DFT results

Positive charge carriers (holes) in spinel MgO4Rh2 was studied in HSE06 with spin–orbit coupling, where its thermopower S with 1e+18 carriers/cm³ at 600 K equals 842 uV/K, its thermopower S with 1e+19 carriers/cm³ at 600 K equals 644 uV/K, its thermopower S with 1e+20 carriers/cm³ at 600 K equals 445 uV/K and its thermopower S with 1e+21 carriers/cm³ at 600 K equals 250 uV/K.
Within r2SCAN meta-GGA, MgO3Pd [R3c] is found to have a second-order elastic constant C11 of 307 GPa, a second-order elastic constant C12 of 127 GPa, a second-order elastic constant C13 of 139 GPa, a second-order elastic constant C33 of 262 GPa, a second-order elastic constant C44 of 129 GPa and a second-order elastic constant C14 of -21.1 GPa.
chalcopyrite copper aluminum sulfide [I-42d] (at 300 K) was studied in r2SCAN meta-GGA, where its wavenumber below which vibrational modes carry 50% of the heat current equals 33 1/cm and its wavenumber below which vibrational modes carry 90% of the heat current equals 67 1/cm.
Within r2SCAN+rVV10, BaSi2As2 [P42mc] (at 300 K) is found to have an intragrain lattice thermal conductivity along a for a grain size of 100 nm of 1.5 W/(m·K), a lattice contribution to the thermal conductivity along b within one grain of size 100 nm of 1.5 W/(m·K) and a phonon thermal conductivity in the c direction inside one 100 nm grain of 1.2 W/(m·K).